First-principles data

Formula & Theory & Remark & Result \\
\hline
interface of GaN with In0.0625Al0.4375Ga0.5N, (10−10) orientation, at the in-plane lattice constant of GaN & HSE06 with spin–orbit coupling & this method failed a lab check: barrier for holes & valence band offset E_v(GaN) − E_v(In0.0625Al0.4375Ga0.5N) 0.239 eV \\
HfNBr on In2Se3-tet & r²SCAN+rVV10 with HSE06 band edges & this method failed a lab check: barrier for holes & valence band offset E_v(In2Se3-tet) − E_v(HfNBr) 1.51 eV \\